First-principles data

ωB97X-D3(BJ) run on gaseous Hf(GeH3)Cl3⁺, doublet, cation of: trichloro(germyl)hafnium finished: d(Hf–Ge) = 2.948 Å, centre-to-ligand Hf–Cl distance = 2.281 Å, angle Cl-Hf-Cl = 118 deg, minimum Cl-Hf-Ge angle = 97 deg, largest ∠Cl–Hf–Ge = 98 deg